Computed values

wurtzite AlN (P63mc) by PBEsol => calculated minimum direct band gap 4.095 eV [experiment: band gap = 6.0 eV (wurtzite, 300 K)]
orthorhombic Al3B3N4As2 (Amm2), in the unit cell of Al3B3N4P2 by PBE+D3(BJ) => calculated energy band gap 0.5 eV